Calculated properties

* ordered Cs1.5Na1.5Bi (space group P3m1): DFT-r2SCAN E_form -0.48 eV atom⁻¹
* AuZnInSe3 (space group Cc), ordered P1 structure with 71% unlike-atom pairs: DFT-r2SCAN (remark: doubtful: it includes the strain energy of another functional's geometry) E_form -0.52 eV atom⁻¹
* KNaLiAu3P2 (space group R3m): MS2 (remark: doubtful: it includes the strain energy of another functional's geometry) E_form -0.38 eV atom⁻¹
* MnPd3Ni4 (space group Immm): MACE-MPA-0 (machine-learned potential) E_form -0.06 eV atom⁻¹
* Cr3Te4 (space group C2/m): DFT-r2SCAN (remark: doubtful: it includes the strain energy of another functional's geometry) E_form -0.44 eV atom⁻¹
* BeS (space group P42/mnm): DFT-r2SCAN E_form -1.17 eV atom⁻¹ [lab value: BeS (sphalerite, F-43m): formation enthalpy = -56.1 kcal/mol (powder)]
* Sc4AgNi2Li (space group R-3m): DFT-r2SCAN E_form -0.26 eV atom⁻¹
* ordered Be2Hf0.25Zr0.75 (space group Fmmm): r2SCAN+SOC E_form -0.19 eV atom⁻¹